Computed values

According to PBEsol, a perovskite CaTiO<sub>3</sub> supercell of 8 formula units with 1 Ti replaced by Y and 1 H added interstitially (lowest-energy configuration found, zero stress, space group P1, pseudocubic axes with a ≤ b ≤ c) (remark: the same calculation in r2SCAN+rVV10 missed its lab check; the cell is polar, so this may be a frozen ferroelectric's response) has a frequency of the soft mode polarized along a of 75 cm^-1, a soft-mode frequency along the b axis of 75 cm^-1, a c-axis soft-mode frequency of 242 cm^-1, a relative weight of the soft mode in the phonon part of the permittivity (E ∥ a) of 0.15, a proportion of the ionic dielectric response along b arising from the soft phonon of 0.21 and a ratio of the soft-mode dielectric strength to the ionic permittivity along c of 0.07.

At the transition-state theory on HSE06-D3(BJ)//r2SCAN+rVV10 with a ωB97M-V cluster correction level, the etch step (*Si)2SiF2 + HF(g) → (*Si)SiF3 + *SiH (HF breaking the Si-Si back bond; once the site has reacted with 1 F2) on dimerized Si<sub>0.5</sub>Ge<sub>0.5</sub>(100)-(2×1) with all dimer atoms singly capped by fluorine (silicon atom with starting bonds of 1.59 and 1.59 Å to fluorine and 2.33 and 2.34 Å to silicon, losing the 2.34 Å bond, 1.22 nm² simulation cell) (remark: r2SCAN+rVV10 missed its lab check on barriers; one random arrangement of the alloy) shows a log10 of the forward rate per vacant site (s⁻¹) from the gas at a reactant partial pressure of 1 Torr and 25 °C of -18.0, a log10 of the forward rate per vacant site (s⁻¹) from the gas at a reactant partial pressure of 1 Torr and 250 °C of -9.3, a log10 of the forward rate per vacant site (s⁻¹) from the gas at a reactant partial pressure of 1 Torr and 600 °C of -4.5, a log10(k/s⁻¹) for barrier crossing from the adsorbed state at 25 °C of -14.8, a log10(k/s⁻¹) for barrier crossing from the adsorbed state at 250 °C of -3.4 and a log10(k/s⁻¹) for barrier crossing from the adsorbed state at 600 °C of 2.7.

At the r2SCAN+rVV10//rev-vdW-DF2 level, the reaction Rh(C2H4)2(Cp)* + H* → Rh(C2H4)2* + CpH* on Si-terminated MnP-type RhSi(011) (axes b < a < c) (remark: the same calculation in rev-vdW-DF2 missed its lab check; DFT didn't follow the whole path) shows a barrier height from the separately adsorbed reactants of 1.12 eV.

According to r2SCAN, tantalum nitride [P-6m2] (WC-type crystal, [11-2-3] shear loading on (11-22), cell otherwise free to relax) has a normal strain ε<sub>n</sub> across the shear plane at γ = 21% of 5.1 %, a normal strain ε<sub>n</sub> across the shear plane at γ = 24.5% of 7.2 % and a normal strain ε<sub>n</sub> across the shear plane at γ = 28% of 10.3 %.